{"formula": "Hf4Fe2In3Sn2", "sg": "P2/m, No. 10", "xc": "r2SCAN", "magnetization M [μB/atom]": 0.00}
{"formula": "K2LiPuBr6", "sg": "P2_1/c, No. 14", "xc": "r2SCAN+rVV10", "magnetization M [μB/atom]": 0.50}
{"formula": "V4Pt5Au", "sg": "P4/mmm, No. 123", "xc": "r2SCAN", "magnetization M [μB/atom]": 0.00}
{"formula": "Tl2MnBr4", "sg": "P21/m", "xc": "r2SCAN+U+rVV10", "magnetization M [μB/atom]": 0.00}
{"formula": "Ba2YFeO6", "sg": "Fm-3m, No. 225", "xc": "r2SCAN+U", "magnetization M [μB/atom]": 0.00}
{"formula": "Rb2BaNp2S7", "sg": "I4/mmm, No. 139", "xc": "r2SCAN+rVV10", "magnetization M [μB/atom]": 0.00}
{"formula": "LiTlFe2Cl8", "sg": "C2/m, No. 12", "xc": "r2SCAN+U+rVV10", "magnetization M [μB/atom]": 0.00}
{"formula": "Sr2NpZrO6", "sg": "C2/m, No. 12", "xc": "r2SCAN", "magnetization M [μB/atom]": 0.00}
{"formula": "D03 trimanganese silicide", "xc": "r2SCAN", "magnetization M [μB/atom]": 0.25}
{"formula": "Ti2Fe2CoRhAl2", "sg": "P-4m2, No. 115", "xc": "r2SCAN", "magnetization M [μB/atom]": 0.00}
{"formula": "La4Co3C5", "sg": "C2/m", "xc": "r2SCAN", "magnetization M [μB/atom]": 0.00}
{"formula": "BaSrVS4", "sg": "P21/m", "xc": "r2SCAN+rVV10", "magnetization M [μB/atom]": 0.14}
{"formula": "MoCrP", "sg": "P-62m", "xc": "r2SCAN", "magnetization M [μB/atom]": 0.00}
{"formula": "Zr3Co6Ge2", "sg": "Im-3m", "xc": "r2SCAN", "magnetization M [μB/atom]": 0.79}
{"formula": "CuBe2Cl6", "sg": "C2/c, No. 15", "xc": "r2SCAN+U+rVV10", "magnetization M [μB/atom]": 0.00}
{"formula": "Fe5Co2", "sg": "I4/mmm, No. 139", "xc": "r2SCAN", "magnetization M [μB/atom]": 2.46}
{"formula": "Ti2VGa2", "sg": "P4/mbm, No. 127", "xc": "r2SCAN", "magnetization M [μB/atom]": 0.00}
{"formula": "BaY2CoO5", "sg": "Pnma, No. 62", "xc": "r2SCAN+U", "magnetization M [μB/atom]": 0.00}
{"formula": "NaAg2PuCl6", "sg": "R-3, No. 148", "xc": "r2SCAN+U", "magnetization M [μB/atom]": 0.50}
{"formula": "LiIn2CrF6", "sg": "Fm-3m, No. 225", "xc": "r2SCAN+U", "magnetization M [μB/atom]": 0.30}
{"formula": "Y2ScGa2", "sg": "C2/m, No. 12", "xc": "r2SCAN", "magnetization M [μB/atom]": 0.21}
{"formula": "SrLaCuSbO6", "sg": "Pc, No. 7", "xc": "r2SCAN+U", "magnetization M [μB/atom]": 0.00}
{"formula": "Ti3Au5", "sg": "P4/mmm, No. 123", "xc": "r2SCAN", "magnetization M [μB/atom]": 0.16}
{"formula": "Ti5Fe4Ag", "sg": "P4/mmm, No. 123", "xc": "r2SCAN", "magnetization M [μB/atom]": 0.00}